Calculated properties

| Formula | System | Theory | Remark | Result |
|---|---|---|---|---|
| elementary step CCHCH2CO* + * → CCHCHCO* + H* on Ru(0001) | - | RPBE//rev-vdW-DF2 | - | intrinsic activation energy of the surface step, from the adsorbed reactant 0.39 eV |
| SiOCN glass (H atomic fraction 11%, model stoichiometry Si40O40N18C10H14) | reaction Si-C + H2O → Si-OH + H-C of one molecule with one Si-C bond, lowest found in a search over such bonds | PBE0-D3(BJ) on r2SCAN+rVV10 geometries | the same calculation in r2SCAN+rVV10 missed its lab check on reaction energies; the glass is a bond-switching model | energy of reaction from the separated gas molecule and glass, negative when energetically favored -3.19 eV |